We ran DFT-r2SCAN on NaLiRu2O6 [C2] and found that its E_form is -1.35 eV/atom.
When La5RuSn2 [Pbam] is calculated with vdW-DF3-opt2 (remark: doubtful: it includes the strain energy of another functional's geometry), the E_form is -0.61 eV/atom.
We ran vdW-DF-cx on In4GaAsSb4 [I-4m2] (remark: doubtful: it includes the strain energy of another functional's geometry) and found that its E_form is -0.09 eV/atom.
When Ta4CN3 [P-6m2] is calculated with DFT-PBEsol, the E_form is -1.09 eV/atom.
When Ca2Ag2BiSb [Pmc2_1] is calculated with r2SCAN+D3(BJ)-ATM, the E_form is -0.73 eV/atom.
When Tl2ZrCl4Br2 [C2/m] is calculated with PET-OMat-S (machine-learned potential), the E_form is -1.60 eV/atom.
We ran r2SCAN+SOC on TaWS2Se2 [Cm] (remark: doubtful: it includes the strain energy of another functional's geometry) and found that its E_form is -0.89 eV/atom.
When CsIBrF [I4/mmm] is calculated with r2SCAN+rVV10, the E_form is -1.69 eV/atom.
When Sn2Te3 [Pnma] is calculated with SCAN (remark: doubtful: it includes the strain energy of another functional's geometry), the E_form is -0.11 eV/atom.
We ran DFT-PBEsol on Ga2AlAs3 [P31m] and found that its E_form is -0.35 eV/atom.
We ran SevenNet-l3i5 (machine-learned potential) on thulium monosulfide (TmS) [Fm-3m] and found that its E_form is -1.94 eV/atom.
When In2GaAlSe6 [C2/c] is calculated with MACE-MPA-0 (machine-learned potential), the E_form is -0.59 eV/atom.
We ran DFT-PBEsol on MgAg2TiSe4 [I-4] and found that its E_form is -0.66 eV/atom.
When MgLaCuZn [F-43m] is calculated with DFT-r2SCAN, the E_form is -0.23 eV/atom.
We ran rVV10 on HBiSe2O6 [Cmc21] and found that its E_form is -1.00 eV/atom.
When Sr6AlGaO2 [Fm-3m] is calculated with r2SCAN+D4, the E_form is -1.32 eV/atom.